Relaxed structures from a DFT study of a neutral Sb atom on Si's site in clean Si(001)-2×1, strained by −3.0% in its plane

They can include metastable forms and reference structures, such as a clean host or a free molecule. Learned potentials proposed many of the starting structures, and made any amorphous part.

A slab (H32SbSi223, net moment 1 μB), relaxed in r2SCAN+rVV10 with the first 64 atoms held:
256
Lattice="14.9135 0 0 0 14.9135 0 0 0 32.5" pbc="T T F"
H 1.111 1.864 6
H 2.618 1.864 6
H 4.839 1.864 6
H 6.346 1.864 6
H 8.568 1.864 6
H 10.074 1.864 6
H 12.296 1.864 6
H 13.803 1.864 6
H 1.111 5.593 6
H 2.618 5.593 6
H 4.839 5.593 6
H 6.346 5.593 6
H 8.568 5.593 6
H 10.074 5.593 6
H 12.296 5.593 6
H 13.803 5.593 6
H 1.111 9.321 6
H 2.618 9.321 6
H 4.839 9.321 6
H 6.346 9.321 6
H 8.568 9.321 6
H 10.074 9.321 6
H 12.296 9.321 6
H 13.803 9.321 6
H 1.111 13.049 6
H 2.618 13.049 6
H 4.839 13.049 6
H 6.346 13.049 6
H 8.568 13.049 6
H 10.074 13.049 6
H 12.296 13.049 6
H 13.803 13.049 6
Si 0 1.864 6.993
Si 3.728 1.864 6.993
Si 7.457 1.864 6.993
Si 11.185 1.864 6.993
Si 0 5.593 6.993
Si 3.728 5.593 6.993
Si 7.457 5.593 6.993
Si 11.185 5.593 6.993
Si 0 9.321 6.993
Si 3.728 9.321 6.993
Si 7.457 9.321 6.993
Si 11.185 9.321 6.993
Si 0 13.049 6.993
Si 3.728 13.049 6.993
Si 7.457 13.049 6.993
Si 11.185 13.049 6.993
Si 0 0 8.38
Si 3.728 0 8.38
Si 7.457 0 8.38
Si 11.185 0 8.38
Si 0 3.728 8.38
Si 3.728 3.728 8.38
Si 7.457 3.728 8.38
Si 11.185 3.728 8.38
Si 0 7.457 8.38
Si 3.728 7.457 8.38
Si 7.457 7.457 8.38
Si 11.185 7.457 8.38
Si 0 11.185 8.38
Si 3.728 11.185 8.38
Si 7.457 11.185 8.38
Si 11.185 11.185 8.38
Si 1.864 0 9.766
Si 5.592 0 9.773
Si 9.322 0 9.766
Si 13.05 0 9.774
Si 1.864 3.727 9.768
Si 5.588 3.711 9.764
Si 9.326 3.711 9.757
Si 13.049 3.727 9.775
Si 1.865 7.457 9.768
Si 5.595 7.457 9.769
Si 9.319 7.457 9.762
Si 13.049 7.457 9.776
Si 1.864 11.187 9.768
Si 5.588 11.203 9.764
Si 9.326 11.202 9.757
Si 13.049 11.187 9.775
Si 5.557 5.58 11.143
Si 9.357 5.58 11.13
Si 5.556 9.334 11.143
Si 9.357 9.333 11.13
Si 1.862 1.863 11.156
Si 5.589 1.859 11.173
Si 9.325 1.859 11.16
Si 13.052 1.863 11.169
Si 1.86 5.592 11.155
Si 13.053 5.592 11.169
Si 1.86 9.322 11.155
Si 13.053 9.321 11.169
Si 1.862 13.051 11.155
Si 5.589 13.055 11.173
Si 9.324 13.055 11.16
Si 13.052 13.051 11.169
Si 7.464 5.434 12.447
Si 7.464 9.479 12.448
Si 7.465 1.844 12.553
Si 0.008 1.863 12.556
Si 3.716 1.86 12.555
Si 11.182 1.859 12.555
Si 0.008 5.59 12.559
Si 3.711 5.583 12.562
Si 11.186 5.583 12.563
Si 0.008 9.323 12.559
Si 3.711 9.331 12.562
Si 11.186 9.33 12.563
Si 0.008 13.05 12.556
Si 3.716 13.054 12.555
Si 7.465 13.069 12.553
Si 11.181 13.054 12.555
Si 0.011 0 13.948
Si 0.017 3.726 13.949
Si 3.71 3.72 13.95
Si 11.184 3.72 13.95
Si 0.011 7.456 13.945
Si 3.669 7.457 13.939
Si 11.211 7.457 13.942
Si 0.017 11.188 13.949
Si 3.709 11.194 13.95
Si 3.709 0 13.952
Si 7.467 0 13.959
Si 11.172 0 13.952
Si 7.474 3.686 13.967
Sb 7.468 7.457 13.961
Si 7.474 11.228 13.967
Si 11.183 11.194 13.95
Si 5.585 0 15.317
Si 13.049 0 15.316
Si 5.585 3.721 15.314
Si 13.058 3.725 15.319
Si 13.067 7.457 15.328
Si 5.585 11.192 15.314
Si 13.058 11.188 15.319
Si 1.857 0 15.369
Si 9.321 0 15.37
Si 1.864 3.725 15.372
Si 9.337 3.721 15.369
Si 1.84 7.457 15.38
Si 5.424 7.457 15.443
Si 1.864 11.189 15.372
Si 9.337 11.192 15.369
Si 9.483 7.456 15.496
Si 5.591 1.861 16.704
Si 13.052 1.862 16.701
Si 5.578 5.553 16.739
Si 13.053 5.587 16.702
Si 13.053 9.326 16.702
Si 5.578 9.361 16.739
Si 5.591 13.053 16.703
Si 13.051 13.052 16.7
Si 1.863 1.862 16.773
Si 9.324 1.86 16.777
Si 1.862 5.587 16.776
Si 9.338 5.553 16.814
Si 1.861 9.326 16.775
Si 9.338 9.36 16.813
Si 1.863 13.052 16.774
Si 9.323 13.053 16.777
Si 3.762 1.861 18.129
Si 7.421 1.867 18.127
Si 11.226 1.861 18.129
Si 14.877 1.865 18.129
Si 7.421 5.591 18.143
Si 14.877 5.586 18.133
Si 7.421 9.322 18.143
Si 14.878 9.326 18.133
Si 7.42 13.047 18.127
Si 14.876 13.047 18.129
Si 3.762 13.053 18.129
Si 11.226 13.053 18.13
Si 3.747 5.583 18.153
Si 11.245 5.582 18.153
Si 3.745 9.332 18.153
Si 11.244 9.331 18.152
Si 3.805 0.001 19.526
Si 7.421 0 19.513
Si 11.263 0 19.527
Si 14.877 0 19.515
Si 3.758 3.717 19.53
Si 7.382 3.722 19.531
Si 11.231 3.716 19.53
Si 14.837 3.724 19.529
Si 3.804 7.457 19.532
Si 7.421 7.457 19.526
Si 11.265 7.457 19.533
Si 14.877 7.456 19.514
Si 3.757 11.199 19.53
Si 7.381 11.191 19.531
Si 11.231 11.198 19.53
Si 14.837 11.188 19.529
Si 1.881 -0.001 20.801
Si 9.338 0.001 20.8
Si 1.841 3.724 20.812
Si 9.306 3.727 20.805
Si 1.879 7.456 20.804
Si 9.342 7.453 20.807
Si 1.84 11.192 20.813
Si 9.306 11.187 20.805
Si 5.624 0 21.015
Si 13.083 0 21.018
Si 5.562 3.727 21.021
Si 13.026 3.723 21.028
Si 5.621 7.457 21.023
Si 13.085 7.456 21.021
Si 5.561 11.188 21.021
Si 13.026 11.19 21.029
Si 1.862 1.859 22.173
Si 9.323 1.862 22.17
Si 1.864 5.593 22.173
Si 9.325 5.589 22.175
Si 1.864 9.321 22.168
Si 9.323 9.321 22.169
Si 1.862 13.055 22.179
Si 9.321 13.052 22.17
Si 5.595 1.862 22.443
Si 13.053 1.859 22.45
Si 5.594 5.591 22.445
Si 13.051 5.592 22.447
Si 5.593 9.323 22.444
Si 13.052 9.32 22.445
Si 5.594 13.052 22.444
Si 13.054 13.054 22.45
Si 3.635 1.746 23.723
Si 11.09 1.747 23.726
Si 0.097 1.975 23.732
Si 7.554 1.982 23.725
Si 0.096 5.472 23.731
Si 7.554 5.471 23.727
Si 3.635 5.715 23.726
Si 11.093 5.711 23.729
Si 3.632 9.206 23.722
Si 11.091 9.203 23.724
Si 0.098 9.435 23.726
Si 7.554 9.438 23.723
Si 0.096 12.933 23.738
Si 7.553 12.933 23.726
Si 3.636 13.173 23.729
Si 11.09 13.172 23.726
Si 8.445 0 24.48
Si 2.745 3.731 24.476
Si 10.202 3.729 24.483
Si 0.99 7.453 24.482
Si 8.445 7.455 24.476
Si 2.746 11.19 24.48
Si 10.201 11.188 24.476
Si 0.994 14.91 24.49
Si 3.198 0.006 25.265
Si 10.646 0.003 25.261
Si 0.545 3.724 25.26
Si 7.999 3.726 25.259
Si 3.192 7.462 25.259
Si 10.645 7.459 25.259
Si 0.545 11.18 25.26
Si 7.999 11.184 25.255
